Crystal; Space group; Case; Method; Result
Co4Y2SiGe; C2/m; superlattice, 2/2 stacking; PBEsol; "mean density of states in a window of roughly ±0.4 eV centred on E_F 0.742 states/eV per atom; spin polarization near the Fermi level -8.26 %; largest atomic spin magnetic moment 0.277 Bohr magnetons"
AlZnAuCuSc4; R3m; superlattice, 1/1 stacking; PBEsol; mean density of states in a window of roughly ±0.4 eV centred on E_F 0.852 states/eV per atom
Sn2Au; Fm-3m; -; r2SCAN; mean density of states in a window of roughly ±0.4 eV centred on E_F 0.467 states/eV per atom
VTiB2; Amm2; superlattice, 1/1 stacking; r2SCAN+rVV10; mean density of states in a window of roughly ±0.4 eV centred on E_F 0.419 states/eV per atom
Au2Ni2ZrHfSi4; P-4m2; superlattice, 2/2 stacking; r2SCAN-L; mean density of states in a window of roughly ±0.4 eV centred on E_F 0.369 states/eV per atom
MoCrP2; P-3m1; superlattice, 1/1 stacking; LDA; mean density of states in a window of roughly ±0.4 eV centred on E_F 0.539 states/eV per atom
RhCo2Ti; P4/mmm; -; HSE06; mean density of states in a window of roughly ±0.4 eV centred on E_F 0.537 states/eV per atom
Zn6PtNi; P4/nmm; superlattice, 2/2 stacking; vdW-DF3-opt2; mean density of states in a window of roughly ±0.4 eV centred on E_F 0.262 states/eV per atom